DFT results

We ran AM05 on HgPb2SnS4 in P2/m (remark: doubtful: it includes the strain energy of another functional's geometry) and found that its mixing enthalpy with respect to Cmmm Pb3SnS4 and Cmmm Hg3SnS4 is 29.87 meV/atom.